{"formula": "CsSbSe2", "sg": "P2/c", "xc": "PBE", "reciprocal of the direction-averaged inverse hole effective mass [m_0]": 1.839}
{"formula": "rhombohedral PbSi9", "sg": "R3m", "case": "at 6 GPa", "xc": "PET-MAD-S 1.6 (machine-learned potential)", "mean atomic volume [Å³/atom]": 20}
{"formula": "rhombohedral MoRe3S4Te4", "sg": "R3m", "case": "+3% biaxial strain in the (0001) plane", "xc": "PBE", "N(E) within ~0.4 eV of EF [states/eV per atom]": 0.270, "strain energy per atom [meV/atom]": 14.88, "average in-plane normal stress (+ tensile, − compressive) [GPa]": 3.453}
{"formula": "HgZn", "sg": "R-3m", "xc": "MACE-MPA-0 (machine-learned potential)", "mean atomic volume [Å³/atom]": 21}
{"formula": "monoclinic W2Mo2STe7", "sg": "Cm", "xc": "rev-vdW-DF2", "cell length a [Å]": 28.65, "b-axis length [Å]": 3.486, "cell length c [Å]": 6.033, "D_calc [g/cm³]": 8.367, "average distance from each atom to its closest neighbor [Å]": 2.654, "conventional unit-cell parameter β [deg]": 102.1}
{"formula": "orthorhombic LiV2O5", "sg": "Pnma", "xc": "TPSS", "net magnetic moment μ [μ_B/atom]": 0.1}
{"formula": "monoclinic ordered Si0.5Ge0.5", "sg": "Cm", "xc": "optB88-vdW", "transverse wave speed cT in a polycrystalline solid [km s⁻¹]": 3.829, "θD from elastic constants [K]": 447.6}
{"formula": "Sb4SSe3Te2", "case": "sheet", "xc": "GLLB-SC", "calculated bandgap energy [eV]": 1.0}